DFT results

formula; symmetry; theory; result
hafnium copper silicide (Hf3Cu4Si4); Immm; r²SCAN; enthalpy of formation -0.5 eV per atom
cesium potassium protactinium oxide (Cs2KPa2O7); I4/mmm; r²SCAN; "Drude plasma frequency 1.43 eV; Fermi-surface rms average of vF 1.82 ×10⁵ m/s; ρ0λ product 49.9 ×10⁻¹⁶ Ω m²; lowest Drude plasma frequency 0.62 eV; highest plasma frequency ωp in any direction 1.69 eV; ρλ product along the best axis 36.5 ×10⁻¹⁶ Ω m²"
scandium tungsten boride (ScW3B4); Pmm2; r²SCAN; "shear modulus of elasticity 207 GPa; Young's modulus E 497 GPa; Poisson's ratio (μ) 0.20; density 12.3 g cm⁻³; bulk modulus B 274 GPa; universal elastic anisotropy (AU) 0.16"
Zr-Al-Sn compound Zr6AlSn; P4/mmm; r²SCAN; enthalpy of formation -0.3 eV per atom